First-principles data

- marcasite-type RuN2, H substitutional on N (H(N)), substitution level 1/16: r²SCAN average DOS within approximately ±0.4 eV of the Fermi level 0.477 states/eV per atom
- VTaO4 in I-4m2, Cd substituting for V, 1 in 5: TM average DOS within approximately ±0.4 eV of the Fermi level 0.201 states/eV per atom, degree of spin polarisation around E_F 88.83 %, net spin magnetic moment per cell 6.954 μB, maximum local spin moment 1.599 μB
- Ge2Se3 in C2/m, No. 12: r2SCAN+rVV10 average DOS within approximately ±0.4 eV of the Fermi level 0.422 states/eV per atom
- AgZn4In in F-43m, No. 216, Cd substitutional on Zn (Cd(Zn)), substitution level 1/16: r²SCAN (remark: doubtful) average DOS within approximately ±0.4 eV of the Fermi level 0.252 states/eV per atom
- Ti5Pd in Cmmm, No. 65, W substitutional on Ti (W(Ti)) (site 3 of 3), doped with 10% tungsten: TM average DOS within approximately ±0.4 eV of the Fermi level 1.248 states/eV per atom
- Y4GaN3 in P6_3/mmc, No. 194, neutral antisite Ga on the Y sublattice (Ga(Y)) (6-fold site), 48-atom simulation cell: GGA-PBEsol average DOS within approximately ±0.4 eV of the Fermi level 0.328 states/eV per atom
- LaYInGa in P4mm, No. 99, neutral antisite La on the Y sublattice (La(Y)), 32-atom simulation cell: GGA-PBEsol average DOS within approximately ±0.4 eV of the Fermi level 0.631 states/eV per atom
- In3GaTe4 in Cmmm, neutral Te-on-Ga antisite, 32-atom cell: GGA-PBEsol average DOS within approximately ±0.4 eV of the Fermi level 0.433 states/eV per atom